Crystal  Functional  Remark  Result  lab value
interface between Eu and AlSb(001)  r2SCAN with HSE06 band edges  this method failed a lab check: a barrier's change between two contacts on one III–V crystal; this method failed a lab check: a barrier's change between two nitrides or other such compounds on Si or Ge  Schottky barrier Φ$_n$ 0.59 eV; Schottky barrier Φ$_p$ 0.98 eV  -
crystalline MoNbN2 on amorphous Al2O3 with 7 O/nm² between them  r2SCAN  a learned potential made the glass  electrode work function (WF) after interface cleavage 6.327 eV  -
P-4m2 Ga2AsP(100) [zincblende (110)] on Fm-3m CaF2(110)  r2SCAN+rVV10 with HSE06 band edges  -  E$_v$(Ga$_2$AsP) - E$_v$(CaF$_2$) 5.98 eV; E$_c$(Ga$_2$AsP) - E$_c$(CaF$_2$) -1.75 eV  -
IrO$_2$(100) on top of W$_2$C(101)  r2SCAN+rVV10  -  work of separation per unit area 4.16 J/m^2; minimum atom–atom distance between film and substrate 1.95 angstrom; CPD 1.90 eV  -
a-LaNbO$_4$/GaN insulator-semiconductor interface  dielectric-dependent PBE0  a learned potential made the glass  calculated forbidden gap width of the dielectric 5.360 eV  -
In on ZnO(10-10)  r2SCAN  -  interface energy 0.69 J/m^2  -
La$_2$Hf$_2$O$_7$(110) on top of Si$_3$Ge(112) [diamond structure (110)]  r2SCAN+rVV10  -  work of separation per unit area 1.34 J/m^2; minimum atom–atom distance between film and substrate 1.72 angstrom; dipole potential step across the interface -1.97 eV  -
NbP(103) on top of hexagonal CdSe(10-10)  r2SCAN+rVV10  -  minimum atom–atom distance between film and substrate 2.46 angstrom; dipole potential step across the interface 0.04 eV  -
Ta(110) bonded to Al$_2$O$_3$(0001) (corundum type)  r2SCAN+rVV10  -  separation between the metal and substrate slabs 2.11 angstrom  -
CuAlTe$_2$(103) grown on CuInSe$_2$(103), fit 2  r2SCAN+rVV10 with dielectric-dependent hybrid r2SCAN band edges  not checked against measurements  E$_v$(CuAlTe$_2$) - E$_v$(CuInSe$_2$) 0.31 eV; E$_c$(CuAlTe$_2$) - E$_c$(CuInSe$_2$) 1.77 eV  -
interface between Ti and GaP(110)  r2SCAN with HSE06 band edges  this method failed a lab check: a barrier's change between two contacts on one III–V crystal; this method failed a lab check: a barrier's change between two nitrides or other such compounds on Si or Ge  Schottky barrier Φ$_n$ 1.24 eV; Schottky barrier Φ$_p$ 0.99 eV  Ti on GaP: Schottky barrier for electrons = 1.12 eV (300 K, n-type), Schottky barrier for holes = 1.03 eV ((110) face, laterally homogeneous, image-force corrected, I/V)
GeSb$_2$Te$_4$(0001) on top of CaMoO$_4$(001)  r2SCAN+rVV10  -  work of separation per unit area 0.27 J/m^2; minimum atom–atom distance between film and substrate 3.19 angstrom; dipole potential step across the interface -0.24 eV  -